First-principles data

Compound, Space group, System, Method, Remark, Result
Sc2Sb2STe5, -, 2D sheet, r2SCAN, doubtful, EA 4.16 eV
TiCo3Pd5, Imm2, -, EAM (force field), -, lowest Γ-point phonon frequency excluding acoustic modes (imaginary reported as negative) 115.4 cm^-1
Cd2ZnS2Te, P3m1, -1.5% uniaxial strain along [1-100], PBEsol, -, E(ε) − E(0) 0.854 meV atom⁻¹; applied uniaxial stress (σ > 0 for tension) -0.682 GPa
Ti2Co4AgIr, P4/mmm, -, MACE-MPA-0 (machine-learned potential), -, atomic volume 12.9 Å^3/atom
Mg2Cu4SiGeS6Se2, Cm, at 5 GPa, PBEsol, -, computed minimum vertical band gap 1.092 eV
NbP2, C2/m, "+3% biaxial strain in the (001) plane, other dimensions held", HSE03, -, computed band gap E_g 0.00 eV
ScRuAl5, P4/mmm, -, HSE06, -, elastic constant C33 189.6 GPa; elastic constant C44 85.90 GPa; ν (Hill average) 0.228; longitudinal sound velocity v_l (polycrystalline) 7.202 km/s; aggregate shear-wave velocity V_S 4.274 km/s; Debye temperature (elastic) 548.8 K
KNaNpCl6, Cm, -, N12-SX, -, computed band gap E_g 3.69 eV
LiAc2OsSe6, Fm-3m, -, BEEF-vdW, -, atomic volume 24.6 Å^3/atom
LiLu2NbO6, P2_1/c, -1.6% biaxial strain in the (010) plane, PBEsol, doubtful, harmonic mean of the directional hole effective masses 2.850 mₑ
BaSBr, Immm, -, r2SCAN, doubtful, harmonic mean of the directional hole effective masses 3.415 mₑ
Hf2In2C, R-3m, -, r2SCAN, -, atomic volume 19.4 Å^3/atom